Computed values

With DFT (r2SCAN), we obtain for Rb3Am(PO4)2 (space group No. 164) a shortest P–O bond length of 1.51 Å, a shortest Am–O bond length of 2.34 Å and a shortest Rb–O bond length of 2.71 Å.
Calculations on In7Sn2Bi3 (space group No. 10) with r2SCAN+rVV10 yield a shortest In–In distance of 3.12 Å, a shortest In–Sn bond length of 3.14 Å, a shortest In–Bi bond length of 3.19 Å and a shortest Bi–Bi distance of 3.22 Å.
With DFT (r2SCAN), we obtain for CsCaAsO4 (space group No. 11) a shortest As–O bond length of 1.69 Å, a shortest Ca–O bond length of 2.35 Å and a shortest Cs–O bond length of 2.93 Å.
Calculations on NbWMo4 (space group No. 65) with DFT (r2SCAN) yield a shortest Mo–Mo distance of 2.73 Å, a shortest Nb–Mo bond length of 2.76 Å and a shortest W–Mo bond length of 2.76 Å.
Calculations on Ba2Ag5Al4Ge (space group No. 38) with DFT (r2SCAN) yield a shortest Ag–Al bond length of 2.62 Å, a shortest Al–Ge bond length of 2.76 Å and a shortest Ba–Ag bond length of 3.42 Å.
Calculations on PbNb2O6 (space group R3) with DFT (r2SCAN) yield a shortest Nb–O bond length of 1.82 Å and a shortest Pb–O bond length of 2.30 Å.
With r2SCAN+rVV10, we obtain for GeF2 (germanium difluoride) (space group No. 15) a shortest Ge–F bond length of 1.88 Å.
With r2SCAN+rVV10, we obtain for Tl3Sm3HfS8 (space group No. 166) a shortest Hf–S bond length of 2.58 Å, a shortest Sm–S bond length of 2.77 Å and a shortest Tl–S bond length of 3.19 Å.
Calculations on ordered RbCaAs0.5P0.5 (space group No. 99) with r2SCAN+rVV10 yield a shortest Ca–P bond length of 2.89 Å, a shortest Ca–As bond length of 2.94 Å, a shortest Rb–As bond length of 3.43 Å and a shortest Rb–P bond length of 3.45 Å.
Calculations on C10H18N4O4S3 (space group No. 2) with r2SCAN+rVV10 yield a shortest C–H bond length of 1.09 Å, a shortest C–O bond length of 1.21 Å, a shortest C–N bond length of 1.29 Å, a shortest N–S bond length of 1.68 Å and a shortest C–S bond length of 1.74 Å.
Calculations on Rb2SrSnBr6 (space group No. 14) with r2SCAN+rVV10 yield a shortest Sn–Br bond length of 2.95 Å, a shortest Sr–Br bond length of 3.00 Å and a shortest Rb–Br bond length of 3.39 Å.
Calculations on C7H9N3S (space group No. 14) with r2SCAN+rVV10 yield a shortest H–N bond length of 1.02 Å, a shortest C–H bond length of 1.08 Å, a shortest C–N bond length of 1.34 Å, a shortest C–C distance of 1.39 Å and a shortest C–S bond length of 1.70 Å.
Calculations on Rb2Pa2Te5 (space group Cmce) with r2SCAN+rVV10 yield a shortest Pa–Te bond length of 3.13 Å and a shortest Rb–Te bond length of 3.62 Å.
With DFT (r2SCAN), we obtain for Mg3Au2Ga (space group No. 71) a shortest Mg–Au bond length of 2.72 Å and a shortest Au–Ga bond length of 2.74 Å.
Calculations on HgCdI4 (space group P-4m2) with r2SCAN+rVV10 yield a shortest Cd–I bond length of 2.80 Å and a shortest Hg–I bond length of 2.82 Å.
Calculations on ordered Cd0.2Zn0.8Te0.8Se0.2 (space group No. 44) with r2SCAN+rVV10 yield a shortest Zn–Se bond length of 2.45 Å, a shortest Zn–Te bond length of 2.63 Å and a shortest Cd–Se bond length of 2.65 Å.
Calculations on La3Rh2Pd2Ge4 (space group No. 71) with DFT (r2SCAN) yield a shortest Rh–Ge bond length of 2.46 Å, a shortest Pd–Ge bond length of 2.51 Å, a shortest La–Ge bond length of 3.19 Å and a shortest La–Rh bond length of 3.24 Å.
Calculations on Li2AcNpF8 (space group No. 82) with DFT (r2SCAN) yield a shortest Li–F bond length of 1.89 Å, a shortest Np–F bond length of 2.39 Å and a shortest Ac–F bond length of 2.48 Å.
Calculations on Ca2Co5Si4 (space group No. 69) with DFT (r2SCAN) yield a shortest Co–Si bond length of 2.19 Å and a shortest Ca–Si bond length of 3.08 Å.
With r2SCAN+rVV10, we obtain for CaInGaBi (space group No. 47) a shortest Ca–Bi bond length of 3.23 Å and a shortest In–Ga bond length of 3.23 Å.
With r2SCAN+U, we obtain for orthorhombic EuCrO3 a shortest Cr–O bond length of 1.96 Å and a shortest Eu–O bond length of 2.33 Å.
Calculations on SrTcMnP2 (space group No. 119) with DFT (r2SCAN) yield a shortest Mn–P bond length of 2.36 Å, a shortest Tc–P bond length of 2.36 Å and a shortest Sr–P bond length of 3.26 Å.
With r2SCAN+rVV10, we obtain for Cs3OAt (space group No. 194) a shortest Cs–O bond length of 2.81 Å and a shortest Cs–At bond length of 4.05 Å.
Calculations on BiSbPo3 (space group No. 160) with r2SCAN+rVV10 yield a shortest Sb–Po bond length of 3.10 Å and a shortest Bi–Po bond length of 3.15 Å.
Calculations on Tl2O3 (thallic oxide) (space group No. 206) with DFT (r2SCAN) yield a shortest Tl–O bond length of 2.23 Å.
With DFT (r2SCAN), we obtain for CaY2Ga2 (space group No. 127) a shortest Ga–Ga distance of 2.66 Å, a shortest Y–Ga bond length of 3.10 Å and a shortest Ca–Ga bond length of 3.17 Å.
Calculations on K4Sc3US8 (space group No. 166) with DFT (r2SCAN) yield a shortest Sc–S bond length of 2.64 Å, a shortest U–S bond length of 2.76 Å and a shortest K–S bond length of 3.08 Å.
With DFT (r2SCAN), we obtain for LaCu2P2 (space group P-3m1) a shortest Cu–P bond length of 2.34 Å and a shortest La–P bond length of 2.97 Å.
With DFT (r2SCAN), we obtain for Sc5Zn2Te (space group I4/mcm) a shortest Sc–Zn bond length of 2.79 Å and a shortest Sc–Te bond length of 2.96 Å.
Calculations on YZnB5O10 (space group P21/c) with DFT (r2SCAN) yield a shortest B–O bond length of 1.34 Å, a shortest Zn–O bond length of 2.03 Å and a shortest Y–O bond length of 2.25 Å.
Calculations on LaNi2Al5 (space group No. 71) with DFT (r2SCAN) yield a shortest Ni–Al bond length of 2.27 Å and a shortest La–Ni bond length of 3.26 Å.
With DFT (r2SCAN), we obtain for Li4Tb3SbS8 (space group No. 166) a shortest Li–S bond length of 2.74 Å, a shortest Sb–S bond length of 2.74 Å and a shortest Tb–S bond length of 2.74 Å.